DFT results

compound, space group, system, theory, remark, result
cubic diamond (carbon), -, "substitutional ruthenium dopant, Δμi = 0 for all elements, relative to the elemental phases", r2SCAN with HSE06 band edges, not converged with the cell's size; not checked against measurements, formation energy with Fermi level in mid gap 9.09 eV; most stable charge with Fermi level in mid gap 0.00 e
monoclinic zirconium oxide, P2_1/c, "interstitial chlorine atom, Δμi = 0 for all elements, relative to the elemental phases", r2SCAN with HSE06 band edges, a lower state may be missing; not checked against measurements, formation energy with Fermi level in mid gap 3.49 eV; most stable charge with Fermi level in mid gap -1 e
Cu2O (dicopper oxide), Pn-3m, "hafnium dopant on a copper site, Δμi = 0 for all elements, relative to the elemental phases", rev-vdW-DF2 with HSE06 band edges, not checked against measurements, formation energy with Fermi level in mid gap -2.01 eV; most stable charge with Fermi level in mid gap 1 e
hexagonal lanthanum(III) oxide, P-3m1, "carbon dopant on a lanthanum site, Δμi = 0 for all elements, relative to the elemental phases", rev-vdW-DF2 with HSE06 band edges, not checked against measurements, formation energy with Fermi level in mid gap 7.23 eV; most stable charge with Fermi level in mid gap 1 e
molybdenite (molybdenum(IV) sulfide), P6_3/mmc, "tantalum dopant on a molybdenum site, Δμi = 0 for all elements, relative to the elemental phases", rev-vdW-DF2 with HSE06 band edges, not checked against measurements, formation energy with Fermi level in mid gap -1.06 eV; most stable charge with Fermi level in mid gap -1 e
cubic gallium monophosphide, -, "interstitial oxygen atom, Δμi = 0 for all elements, relative to the elemental phases", rev-vdW-DF2 with HSE06 band edges, a lower state may be missing; not checked against measurements, formation energy with Fermi level in mid gap -1.37 eV; most stable charge with Fermi level in mid gap 0.00 e
α-SnO, P4/nmm, "interstitial Na, with the pure elements as reservoirs", r2SCAN+rVV10 with HSE06 band edges, an unsure finite-size correction; a lower state may be missing; not checked against measurements, formation energy with Fermi level in mid gap 0.96 eV; most stable charge with Fermi level in mid gap 1 e
In4AsP3, P-43m, "chlorine dopant on a phosphorus site, ordered alloy, elemental reference states for all atomic chemical potentials", r2SCAN+rVV10 with HSE06 band edges, not checked against measurements, formation energy with Fermi level in mid gap -0.54 eV; most stable charge with Fermi level in mid gap 2 e
4H-carborundum, -, "cobalt dopant on a carbon site, site 2a, first shell 4 × Si at 1.89 Å on average, μi = μi(elemental)", HSE06, a hybrid suits this metal reservoir poorly; not checked against measurements, formation energy with Fermi level in mid gap 4.61 eV; most stable charge with Fermi level in mid gap 1 e; formation energy with Fermi level at valence band top (charge +2) 2.29 eV; formation energy with Fermi level at valence band top (charge +1) 3.04 eV; formation energy with Fermi level at valence band top (charge 0) 5.32 eV; formation energy with Fermi level at valence band top (charge -1) 7.81 eV
ZnInGaO4 (IGZO), R3m, "platinum dopant on an indium site, Δμi = 0 for all elements, relative to the elemental phases", rev-vdW-DF2 with HSE06 band edges, not checked against measurements, formation energy with Fermi level in mid gap 2.13 eV; most stable charge with Fermi level in mid gap 1 e
HfZrO4 (hafnium zirconate), P-1, "copper dopant on a zirconium site, ordered alloy, elemental reference states for all atomic chemical potentials", HSE06, a hybrid suits this metal reservoir poorly; not checked against measurements, formation energy with Fermi level in mid gap 9.43 eV; most stable charge with Fermi level in mid gap -2 e; formation energy with Fermi level at valence band top (charge +3) 10.08 eV; formation energy with Fermi level at valence band top (charge +2) 10.70 eV; formation energy with Fermi level at valence band top (charge +1) 11.35 eV; formation energy with Fermi level at valence band top (charge -1) 13.44 eV
beta-trisilicon tetranitride, -, "interstitial sodium atom, Δμi = 0 for all elements, relative to the elemental phases", rev-vdW-DF2 with HSE06 band edges, a lower state may be missing; not checked against measurements, formation energy with Fermi level in mid gap 0.36 eV; most stable charge with Fermi level in mid gap 1 e
cubic indium sesquioxide, -, "interstitial magnesium atom, Δμi = 0 for all elements, relative to the elemental phases", r2SCAN with HSE06 band edges, a lower state may be missing; not checked against measurements, formation energy with Fermi level in mid gap -3.24 eV; most stable charge with Fermi level in mid gap 2 e
α-gallia, -, "hafnium dopant on a gallium site, Δμi = 0 for all elements, relative to the elemental phases", rev-vdW-DF2 with HSE06 band edges, not checked against measurements, formation energy with Fermi level in mid gap -4.49 eV; most stable charge with Fermi level in mid gap 1 e
anatase (titanium(IV) oxide), -, "nitrogen dopant on an oxygen site, at the chemical-potential limit giving the lowest formation energy, Δμ(N) = -1.03 eV, Δμ(O) = -3.57 eV (elemental references)", r2SCAN with HSE06 band edges, not checked against measurements, formation energy with Fermi level in mid gap 1.95 eV
GeSi3, P-4m2, "interstitial phosphorus atom, ordered alloy, elemental reference states for all atomic chemical potentials", rev-vdW-DF2 with HSE06 band edges, a lower state may be missing; not checked against measurements, formation energy with Fermi level in mid gap 3.00 eV; most stable charge with Fermi level in mid gap 1 e
wurtzite AlN, P63mc, "Si on Al's site, with the pure elements as reservoirs", HSE06, not checked against measurements, formation energy with Fermi level in mid gap 0.67 eV; most stable charge with Fermi level in mid gap 1 e; formation energy with Fermi level at valence band top (charge +1) -2.12 eV
InAl7N8, Cm, "interstitial tungsten atom, ordered alloy, elemental reference states for all atomic chemical potentials", rev-vdW-DF2 with HSE06 band edges, a lower state may be missing; not checked against measurements, formation energy with Fermi level in mid gap 8.56 eV; most stable charge with Fermi level in mid gap 2 e
GaAl7N8, Cm, "zinc dopant on a gallium site, ordered alloy, elemental reference states for all atomic chemical potentials", rev-vdW-DF2 with HSE06 band edges, not checked against measurements, formation energy with Fermi level in mid gap 1.34 eV; most stable charge with Fermi level in mid gap -1 e
MgO, Fm-3m, "interstitial Li, with the pure elements as reservoirs", r2SCAN with HSE06 band edges, a lower state may be missing; not checked against measurements, formation energy with Fermi level in mid gap 1.95 eV; most stable charge with Fermi level in mid gap 1 e
Pb2ZrTiO6 (lead zirconate titanate 50/50), R3m, "interstitial tungsten atom, Δμi = 0 for all elements, relative to the elemental phases", r2SCAN with HSE06 band edges, a lower state may be missing; an unsure finite-size correction; not checked against measurements, formation energy with Fermi level in mid gap 1.63 eV; most stable charge with Fermi level in mid gap 6 e
cristobalite-like GeSe2, I-42d, "Si on Ge's site, with the pure elements as reservoirs", rev-vdW-DF2 with HSE06 band edges, not checked against measurements, formation energy with Fermi level in mid gap -0.54 eV; most stable charge with Fermi level in mid gap 0.00 e
rhombohedral barium titanium oxide, R3m, "interstitial boron atom, Δμi = 0 for all elements, relative to the elemental phases", r2SCAN with HSE06 band edges, a lower state may be missing; not checked against measurements, formation energy with Fermi level in mid gap -1.66 eV; most stable charge with Fermi level in mid gap 3 e
α-calcium difluoride, -, "tungsten dopant on a calcium site, Δμi = 0 for all elements, relative to the elemental phases", r2SCAN with HSE06 band edges, not checked against measurements, formation energy with Fermi level in mid gap 6.80 eV; most stable charge with Fermi level in mid gap 2 e